Within r2SCAN ΔSCF on r2SCAN+rVV10 geometries, a surface Zn atom (bonded to 3 O, and to Cl of the adsorbate; 1.3 Å below the adsorbate-free surface's top heavy atom) beside the adsorbed product of the step O-SnCl3* + H2O → O-SnCl2(OH)* + HCl (earlier: SnCl4 binds at O-H and loses Cl as HCl) on hydroxylated (0001) slab of wurtzite ZnO (bridging OH: 5.6 nm⁻²) (coverage 0.92 per nm²) (remark: its lab check passed, but had no case like this; the slab has an unscreened polarization field; the product may have lower forms) is found to have a final-state (screening) contribution to the Zn 2p3/2 binding energy shift from the substrate line of 0.04 eV.